First-principles data

electron-impact ion-pair formation from gas-phase SOCl2 giving SOCl⁺ and Cl⁻ was studied in ωB97M-V//ωB97X-D3(BJ) (remark: not checked against measurements), where its Eth (thermochemical, 0 K) equals 8.08 eV.